First-principles data

GeO8TiZr2 (space group I-42m, #121) by r²SCAN => density ρ 5.73 g/cm³, formation energy ΔEcp relative to the most competing phases 93 meV atom⁻¹, cohesive energy (E_coh) 6.63 eV/atom